First-principles data

LaSeSrTe [R3m, No. 160] by DFT-r2SCAN => volume 32 Å³ per atom